Calculated properties

Within r2SCAN+rVV10, GdCrN6H12 (space group R-3) is found to have a ΔHf of -0.54 eV/atom. In the lab, Mg2V2O7 (triclinic, P-1) shows a density of 3.26 g/cm³ (from X-ray cell). Mg2V2O7 (magnesium pyrovanadate) (space group P-31m) was studied in r2SCAN, where its density ρ equals 2.81 g cm⁻³ and its cohesion energy equals 5.74 eV/atom. B2 CuSc was studied in r2SCAN+rVV10, where its upper band edge of the filled d manifold equals -0.27 eV. Experiment gives WCoB (Pnma) a density of 13.69 g/cm³. Within r2SCAN+rVV10, WCoB (space group Pnma) is found to have a density ρ of 14.00 g cm⁻³, an energy relative to the most stable decomposition products of -20 meV atom⁻¹, a cohesion energy of 6.95 eV/atom and a density of states at the Fermi energy of 0.20 per eV per atom. Cs2CuFeCl6 (space group I4/mmm) was studied in r2SCAN, where its net magnetic moment μ equals 0.00 Bohr magnetons per atom. Within PBE, Pa2MgO6 (space group P42/mnm) is found to have a density ρ of 7.44 g cm⁻³, an energy relative to the most stable decomposition products of 3 meV atom⁻¹ and a cohesion energy of 7.16 eV/atom. RbCl (space group Pm-3m) was studied in HSE06, where its net magnetic moment μ equals 0.00 Bohr magnetons per atom. Within r2SCAN, LuTlCs2F6 (space group Fm-3m) is found to have a cell volume per atom of 22.0 Å^3/atom. ScRbF4 (space group P21/m) was studied in r2SCAN+rVV10, where its density ρ equals 3.58 g cm⁻³, its energy relative to the most stable decomposition products equals 17 meV atom⁻¹ and its cohesion energy equals 5.36 eV/atom. Within r2SCAN, YSr2Si6 (space group I41/amd) is found to have a ΔHf of -0.46 eV/atom. Within r2SCAN+rVV10, Cs2SbS2 (space group C2/m) is found to have a net magnetic moment μ of 0.00 Bohr magnetons per atom. CaNiSn3 (space group I4mm) was studied in r2SCAN, where its net magnetic moment μ equals 0.00 Bohr magnetons per atom. CuNi2InS4 (space group I-42m) was studied in r2SCAN, where its cell volume per atom equals 18.8 Å^3/atom. Within r2SCAN+rVV10, Mo2WBr12 (space group P-31m) is found to have a site magnetic moment (max.) of 2.10 μ_B, a magnetic polarization J of 0.00 T and an energy by which FM order is favored over the best competing order of -54 meV per magnetic atom. SrCoIO6 (space group P312) was studied in r2SCAN, where its calculated minimum vertical gap between the valence and conduction bands equals 2.22 eV. Within r2SCAN+U, LiV2O5 (space group P21/m) is found to have a ΔHf of -2.39 eV/atom.